Q: What does optB88-vdW//rev-vdW-DF2 give for the reaction CH3OH* → CH3* + OH* on Rh(111) precovered with 1.3 hfac per nm² (1.57 nm² cell, hfac: hexafluoroacetylacetonate) (remark: not checked against measurements)?
A: The ΔEr (each adsorbed species calculated separately) is 0.13 eV.

Q: What does HSE06 + a hydrogenic model with r2SCAN's band mass give for Gd incorporated on the Zn sublattice in MgZn3Se4 [P-43m] (chemically ordered alloy) (remark: the host's gap may be too narrow; this method missed its lab check; 4f levels left out)?
A: The (+/0) level relative to the valence band maximum is 2.61 eV and the (+/0) level's depth below the conduction band minimum is 0.03 eV.